With HSE06 on r²SCAN geometries, we obtain for a Zn atom (bonded to 4 O; to 5 O without the defect; 3.71 Å from the defect) at an O vacancy (charge 0; the missing O was bonded to 1 In, 1 Ga and 1 Zn; nearest metals Zn at 1.3 Å, Ga at 2.0 Å, In at 2.4 Å, Ga at 3.2 Å and Ga at 3.5 Å) in InGaZnO₄ (amorphous, quench rate = 270 K/ps) (remark: such values missed their lab check; a learned potential made the glass) a zinc-67 quadrupolar coupling C_Q of -19.9 MHz.
Calculations on a Zn atom (bonded to 4 O; 3.62 Å from the defect) at an O vacancy holding one H (charge +1; as H on metal; the missing O was bonded to 1 In, 1 Ga and 1 Zn; nearest metals Zn at 1.7 Å, In at 2.1 Å, Ga at 2.5 Å, Ga at 3.0 Å and Zn at 3.6 Å) in amorphous indium gallium zinc oxide with an atomic ratio of In:Ga:Zn = 2:1:1 with r2SCAN (remark: such values missed their lab check; a learned potential made the glass; includes a lasting rearrangement of the glass) yield a zinc-67 quadrupolar coupling C_Q of -28.1 MHz and a η_Q of 0.21.
Calculations on a Zn atom (bonded to 4 O; 3.99 Å from the defect) at an O vacancy holding one H (charge -1; as H on metal; the missing O was bonded to 3 Ga and 1 Zn; nearest metals Ga at 2.0 Å, Ga at 2.2 Å, Ga at 2.4 Å, Zn at 2.4 Å and Ga at 3.0 Å) in amorphous indium gallium zinc oxide with an atomic ratio of In:Ga:Zn = 1:3:2 with LAK on r²SCAN geometries (remark: such values missed their lab check; a learned potential made the glass; it may ionize in a larger cell; metals trap two of the electrons, and in HSE06 such forms are almost never as stable as charge +1; includes a lasting rearrangement of the glass) yield a zinc-67 quadrupolar coupling C_Q of 24.3 MHz.
With HSE06 on r²SCAN geometries, we obtain for a Zn atom (bonded to 4 O; 3.71 Å from the defect) at interstitial H (charge -1; as a hydroxyl; nearest metals Zn at 2.2 Å, Zn at 2.4 Å, Zn at 2.4 Å, Zn at 2.4 Å and Zn at 2.4 Å) in In-Zn-O in the amorphous phase (In:Zn at. ratio 1:3) (remark: such values missed their lab check; a learned potential made the glass; it may ionize in a larger cell; metals trap two of the electrons, and in HSE06 such forms are almost never as stable as charge +1) a zinc-67 quadrupolar coupling C_Q of 14.0 MHz.
With r2SCAN, we obtain for a Zn atom (bonded to 4 O; 3.55 Å from the defect) at interstitial H (charge -1; as H on metal; nearest metals Zn at 1.7 Å, Zn at 1.7 Å, In at 2.7 Å, In at 3.0 Å and Zn at 3.0 Å) in In-Zn-O in the amorphous phase (In:Zn at. ratio 1:5) (remark: such values missed their lab check; a learned potential made the glass; usually not the lowest form at this charge; the sign means little, as η is near 1) a zinc-67 quadrupolar coupling C_Q of -18.5 MHz and a η_Q of 0.90.
Calculations on a Zn atom (bonded to 5 O at 1.94 to 2.17 Å) in amorphous In-Ga-Zn oxide (In:Ga:Zn = 4:2:3) (defect-free, quenched sample 5) with r2SCAN (remark: such values missed their lab check; a learned potential made the glass) yield a zinc-67 quadrupolar coupling C_Q of -9.6 MHz and a η_Q of 0.68.
With r2SCAN, we obtain for a Zn atom (bonded to 4 O and 1 H; to 4 O without the defect; 1.92 Å from the defect) at interstitial H (charge -1; as H on metal; nearest metals Ga at 1.6 Å, Zn at 1.9 Å, Ga at 2.5 Å, Zn at 3.2 Å and Zn at 3.5 Å) in amorphous indium gallium zinc oxide with an atomic ratio of In:Ga:Zn = 1:3:6 (remark: such values missed their lab check; a learned potential made the glass; usually not the lowest form at this charge) a zinc-67 quadrupolar coupling C_Q of -18.0 MHz and a η_Q of 0.57.
With HSE06 on r²SCAN geometries, we obtain for a Zn atom (bonded to 4 O; 3.77 Å from the defect) at interstitial H (charge -1; as H on metal; nearest metals Zn at 1.7 Å, Zn at 1.8 Å, Zn at 2.7 Å, Zn at 3.1 Å and Zn at 3.2 Å) in amorphous In-Ga-Zn oxide (In:Ga:Zn = 5:1:6) (remark: such values missed their lab check; a learned potential made the glass; usually not the lowest form at this charge) a zinc-67 quadrupolar coupling C_Q of 30.6 MHz.